Simulation summary

[PBEsol on HSE06 geometries] carbon (Fd-3m, #227), Be substitutional paired with a Mg substitutional, charge state 0, S = 1, approximately C_3v symmetry: net spin on all the Be atoms = 0.01 electrons, net spin on all the C atoms = 1.90 electrons, net spin on all the Mg atoms = 0.10 electrons
[r2SCAN+rVV10//rev-vdW-DF2] the reaction Pt(MeCp)(CH3)3(g) → Pt(s) + 5 C(s) + 4 CH4(g) (remark: this method missed its lab check, putting depositions too far uphill): electronic reaction energy = -4.99 eV, reaction free energy with each gas at 1 bar (200 °C) = -6.66 eV, reaction free energy with each gas at 1 bar (300 °C) = -6.97 eV, reaction free energy with each gas at 1 bar (400 °C) = -7.27 eV
[HSE06 on r2SCAN geometries] a-Ga-Zn-O (cation ratio Ga:Zn = 2:1), Ga atom (bonded to 5 O; 3.17 Å from the defect) at interstitial H (charge -1; as H on metal; nearest metals Ga at 1.5 Å, Zn at 2.2 Å, Ga at 2.7 Å, Ga at 3.2 Å and Zn at 3.7 Å) (remark: such values missed their lab check; a learned potential made the glass; usually not the lowest form at this charge): quadrupole coupling C_Q of ⁷¹Ga = -15.0 MHz
[RPBE//r2SCAN+rVV10] ScF₃(100) at its fivefold site, reaction Sc* + 3 F* + DME(g) → Sc vacancy + ScF3(DME)(g) (DME = 1,2-dimethoxyethane) at a top Sc atom (originally bonded to 5 F), simulation cell with a 1.62 nm² cross-section parallel to the surface (remark: not checked against measurements; includes a rearrangement of the surface; the vacancy's form may be peculiar to r2SCAN+rVV10): overall reaction energy per atom removed = 3.43 eV
[GGA-PBEsol] Si(110) surface with all other sites capped by H, band of the antisymmetric Sn-Cl stretch of Cl bonded to Sn (2 modes per cell) at the reacting site after the step SnCl4(g) → SnCl3* + Cl* (at two bonded surface atoms (bare Si and bare Si)), cell covering 1.3 square nanometres (remark: the product may have lower forms): mean length of the stretching bonds = 2.343 Å
[PBEsol on HSE06 geometries] hafnium silicate (I4₁/amd, #141), B incorporated on the Si sublattice paired with the H interstitial, charge -1, spin 1/2, about C1 symmetry, nucleus: O with 1 Si at 1.65 Å and 2 Hf at 2.08 to 2.26 Å, 2.81 Å from the atom with the most spin (remark: this charge is never the stable one): isotropic ¹⁷O hyperfine coupling a = -42.7 MHz, axial ¹⁷O hyperfine coupling b (A∥ = a + 2b) = -6.49 MHz, quadrupole coupling eQVzz/h of ¹⁷O = 2.67 MHz, net spin on the atom (in its Voronoi cell) = 0.052 electrons
[RPBE ΔSCF on r2SCAN+rVV10 geometries] adsorbate-free Rh(111), N atom (in a molecule with no bond to the surface; bonded to 2 C and Si) of intact adsorbed SiH3(NiPr2), areal coverage of 1.01 per square nanometer (remark: its lab check passed, but had no case like this; at best metastable, as a reacted form is lower; the hole is probably overscreened in this small cell): core-level N 1s binding energy (from the Fermi level, calibrated to one measured line) = 397.92 eV
[DD-PBE0 on HSE06 geometries] monoclinic ZrO2 (P21/c), Tc on Zr's site, charge +1, spin 1, about C1 symmetry: net spin on all the O atoms = 0.38 electrons, net spin on all the Tc atoms = 1.59 electrons, net spin on all the Zr atoms = 0.03 electrons
[r2SCAN+rVV10] bare GaN (10-10) substrate, surface Ga atom (bonded to 3 N, and to N of the adsorbate; 0.1 Å below the adsorbate-free surface's top heavy atom) beside intact adsorbed HNMe2, areal coverage of 1.01 per square nanometer: shortest bond length Ga-N = 1.85 Å, longest bond length Ga-N = 1.95 Å, bond length Ga-N (to the adsorbate) = 2.05 Å
[r2SCAN+rVV10] α-cristobalite SiO2(101) with 4.9 single silanols per nm², loss peak (mostly the O-H stretch of OH bonded to Hf; the higher in wavenumber of 2 such) in the infrared difference spectrum (after less before, reacting groups only, field normal to the surface, 20 cm-1 line width) of the step O-HfCl(OH)2* + H2O → O-Hf(OH)3* + HCl (earlier: HfCl4 binds at O-H and loses Cl as HCl, then H2O replaces the grafted group's Cl with OH, releasing HCl (twice)), 1.6 nm² cell (remark: not checked against measurements; the product may have lower forms): infrared intensity lost (per cell, as that of one line of the same height) = 4.3 km/mol
[r2SCAN+rVV10] a-InGaZnO₄ terminated by OH at an areal density of 6.9 nm⁻², band of the bend of OH bonded to Ga (the higher in wavenumber of 2 such; one mode per cell) at the reacting site before the step O-H* + Si(OEt)4 → O-Si(OEt)3* + EtOH, cell covering 1.2 square nanometres (remark: not checked against measurements; one small patch, and a learned potential made the glass): infrared intensity (per cell, field normal to the surface) = 19 km/mol
[r2SCAN+rVV10//rev-vdW-DF2] reaction 13 AlH(CH3)2(g) + [NiCl2]2(g) → Ni2Al3(s) + 6 Al(CH3)3(g) + 4 Al(CH3)2Cl(g) + 13/2 H2(g) (remark: this method missed its lab check, putting depositions too far uphill): electronic reaction energy = -15.65 eV, reaction free energy with each gas at 1 bar (200 °C) = -15.28 eV, reaction free energy with each gas at 1 bar (300 °C) = -15.27 eV, reaction free energy with each gas at 1 bar (400 °C) = -15.25 eV
[PBEsol on r2SCAN+rVV10 geometries] free-standing ZrO₂ slab (parent phase: monoclinic P21/c, orientation: (001), cation layers: 6), (2×1) surface supercell, unpassivated, 2 Y_Zr + 1 V_O per 54 Å², dopants in the top cation layer (remark: not checked against measurements): solution energy (taking up bixbyite Y2O3 and giving off monoclinic ZrO2) = -0.066 eV per Y, change on doping in the vacuum-level step (face near the dopants minus far face) = -1.11 eV
[PBEsol on r2SCAN+rVV10 geometries] a shorted capacitor of polar (Pca21) HfO2 (001) between Ti-ended TiN(111) electrodes, 8 cation planes thick, rock-salt TiN strained to fit the film, abrupt single-domain model, polarization counted from cubic fluorite, with 1/2 O removed for each outermost cation at its top interface (remark: not checked against measurements; electrons in the film probably pin an interface's barrier): difference between the polarities in the two interfaces' mean electron barrier (polarized up minus down) = -0.46 eV
[HISS] H-decorated In_Si near the (001) Si–Si₄O₅N₂ interface, Si side of interface 1, d = 3.4 Å (remark: one site in one model; shallow levels aren't counted): stable charge across the gap of Si = 0.00 e
[r2SCAN+rVV10//rev-vdW-DF2] the reaction HCl* → Cl* + H* on Al-terminated Al3Ta(110) precovered with 9.3 C per nm², 1.4 nm² cell (remark: the same calculation in rev-vdW-DF2 missed its lab check on clean surfaces' barriers; the layer has a lower arrangement that the search missed; the barrier may be far too high, as the path may not begin at the reactant's lowest pose; the surface itself rearranges; the layer rearranges into a higher form than its reference, and a lower one may exist; the search may have missed a lower arrangement of the layer; may include a further rebuilding of the surface; any barrier to entering the layer is left out): energy of the transition state relative to the gas-phase reactant = -0.12 eV
[rev-vdW-DF2] the reaction Si3H8* → SiH3SiHSiH3* + H* on Ni/Si-terminated NiSi(111) precovered with 1.9 dmap per nm², 1.54 nm² cell, dmap: 1-dimethylamino-2-propoxide (remark: this method missed its lab check on clean surfaces' barriers; the layer rearranges into a lower form than its reference; the layer has a lower arrangement that the search missed): reverse activation barrier from the separately adsorbed products = 1.17 eV
[r²SCAN] AlN (P63mc), ordered alloy with Te on 1 of 8 N sites, wurtzite structure, neutral Al8N7Te cell of symmetry P3m1: mean lattice constant a (of the host's cell) = 3.251 Å, mean lattice constant c (of the host's cell) = 5.264 Å, magnetic moment of Te = 0.00 μB
[LAK on r2SCAN geometries] a-In-Ga-O (cation ratio In:Ga = 3:1), O atom (bonded to 4 In; 3.31 Å from the defect) at an O vacancy (charge 0; the missing O was bonded to 4 In; nearest metals In at 1.5 Å, In at 2.2 Å, In at 2.2 Å, In at 2.5 Å and In at 3.7 Å) (remark: such values missed their lab check; a learned potential made the glass): quadrupole coupling C_Q of ¹⁷O = -3.00 MHz
[binary-encounter-Bethe (BEB) theory on G0W0 levels//ωB97X-D3(BJ)] gaseous PH(NEtMe)2, name: bis(ethylmethylamino)phosphine (remark: not checked against measurements): total electron-impact ionization cross section at 70 eV = 27.1 Å², total electron-impact ionization cross section at 100 eV = 26.2 Å², total electron-impact ionization cross section at 200 eV = 20.5 Å², total electron-impact ionization cross section at 500 eV = 11.9 Å², total electron-impact ionization cross section at 1000 eV = 7.17 Å²
[r²SCAN] α-quartz germania (P3₁21, #152), migration of the Hf interstitial, path: the lowest for long-range travel along one line, charge +4 (remark: a rival form or path lies close; not checked against measurements): migration barrier at a hydrostatic volume change of -1.5% = 1.080 eV, migration barrier at a hydrostatic volume change of +1.5% = 1.033 eV, migration barrier at -2% biaxial strain in the (001) plane = 1.171 eV, migration barrier at +2% biaxial strain in the (001) plane = 0.913 eV, migration barrier at -1% strain under uniaxial stress along [100] in the most favourable orientation = 1.058 eV, migration barrier at +1% strain under uniaxial stress along [100] in the most favourable orientation = 1.020 eV
[TASK on r2SCAN geometries] InP (F-43m) at 6.25% B occupancy of the In site (1.2×10²¹ B atoms per cm³), periodically arranged neutral impurities, cell dimensions from r2SCAN+rVV10 for the undoped crystal, no spin-orbit interaction (remark: not checked against measurements): band velocity relative to the undoped band's (corrected for the array's band folding, conduction band, at the level that one electron per dopant would reach) = 0.94, spectral weight kept by the unfolded band (conduction band, at the level that one electron per dopant would reach) = 70 %, share of the band on B (conduction band, at the level that one electron per dopant would reach) = 6.0 %, share of the band on the replaced atom before doping (conduction band, at the level that one electron per dopant would reach) = 3.3 %
[RPBE] diffusion of the Ru vacancy along the coincidence interface of RuAl(110) with N-terminated TiN(111), matched at 13:21 surface cells, rotated by 11.3°, TiN strained by 1.7% and -1.2% (remark: the same calculation in r2SCAN missed its lab check; an idealized interface): migration barrier (along [001]) = 2.46 eV, migration barrier (along [1-10]) = 2.46 eV, migration barrier in the easiest direction minus the bulk's = 0.49 eV, migration barrier in the easiest direction minus the bulk's, plus the segregation energy = -1.39 eV
[optB88-vdW//rev-vdW-DF2] surface Si₃H₈ splitting into SiH₃SiH₂ and SiH₃, all adsorbed, on Co/Si-terminated CoSi(100) precovered with 1.9 C5H5 (Cp) per nm², 1.56 nm² of surface per periodic cell (remark: the same calculation in rev-vdW-DF2 missed its lab check on clean surfaces' barriers; an adsorbate has partly split; an adsorbed state may be short-lived; it may split as it lands): activation barrier from the adsorbed reactant = 0.35 eV
[HSE06 ΔSCF on r2SCAN geometries] cubic Y2O3 (Ia-3), Cu on Y's site, charge -2, on the Y site with 6 O at 2.25 to 2.33 Å, atom: O with 3 Y at 2.13 to 2.22 Å, 2.6 Å from the defect (remark: such values missed their lab check): core-level O 1s binding-energy shift (relative to the perfect crystal) = -1.33 eV
[RPBE//rev-vdW-DF2] the reaction Ru(C6H6)(chd)* → Ru(chd)* + C6H6* on Al/Ru-terminated RuAl(110), chd: 1,3-cyclohexadiene (remark: this method puts whole depositions too far uphill): reaction energy (each species adsorbed separately) = -1.51 eV
[HISS] interstitial hydrogen close to the interface of a HfO₂/SiO₂ bilayer on (001)-oriented Si₀.₇₅Ge₀.₂₅ biaxially strained to the Si lattice constant, 0.6 Å into the Si0.75Ge0.25 from interface 1, the upper (001) face of Si0.75Ge0.25 against SiO2, bonded to 2 Si at charge +1, bonded to 1 Si at charge -1, Fermi level at the VBM of Si0.75Ge0.25, against H2 molecules (remark: one site in one model; not checked against measurements): formation energy (charge +1) = 0.49 eV, formation energy (charge 0) = 1.38 eV
[binary-encounter-Bethe (BEB) theory on G0W0 levels//ωB97X-D3(BJ)] gaseous BF(NH2)2, name: diaminofluoroborane (remark: not checked against measurements): electron-impact ionization rate coefficient (Maxwellian electrons, kT = 2 eV) = 1.4e-16 m³/s, electron-impact ionization rate coefficient (Maxwellian electrons, kT = 3 eV) = 1.2e-15 m³/s, electron-impact ionization rate coefficient (Maxwellian electrons, kT = 5 eV) = 8.4e-15 m³/s, electron-impact ionization rate coefficient (Maxwellian electrons, kT = 10 eV) = 4.8e-14 m³/s
[HSE] near-interface Ge dangling bond with three Ge back-bonds at SiO₂/Ge(001), 1.1 Å into the Ge from interface 2, total charge +1, reaction: Ge-H + H on an anion → bare Ge + H2 (remark: one path at one site in one model; the reactants have a lower arrangement; not checked against measurements): energy of the initial state relative to the neutral dangling bond alone, H2 in the gas and a hole at the valence edge of Ge = -0.18 eV
[r²SCAN] hafnia (Pca2₁, #29), Si incorporated on the Hf sublattice paired with a native O interstitial, charge +2, at a 3-fold site of O, C1 symmetry, atom: the defect's O with the longer distance to its nearest O, with 1 O, 1 Si and 2 Hf as neighbours: single-atom (Einstein) wavenumber (stiffest axis, with all other atoms held) = 650 cm-1, single-atom (Einstein) wavenumber (middle axis, with all other atoms held) = 590 cm-1, single-atom (Einstein) wavenumber (softest axis, with all other atoms held) = 383 cm-1
[HSE06//r2SCAN+rVV10] InP(110) slab with 8.2 HCl per nm² adsorbed on its originally bare surface, simulation cell with a 1.47 nm² cross-section parallel to the surface (remark: a rebuilt layer, which a real surface needn't reach; r2SCAN+rVV10 missed its lab check on level shifts): shift of the vacuum level from the unmodified surface (against the potential deep in the slab) = 0.23 eV
[LC-ωPBE-D3(BJ)/SMD//B3LYP-D4 with no outer waters and a literature proton hydration energy] the aqueous half-reaction [NiCl4(H2O)2]⁻ + e⁻ ⇌ [NiCl4(H2O)2]²⁻ (remark: the same calculation in ωB97M-V/SMD missed its lab check; the method's mean absolute error on like measurements is 0.44 V; a species may have a lower form): standard reduction potential vs SHE = 1.70 V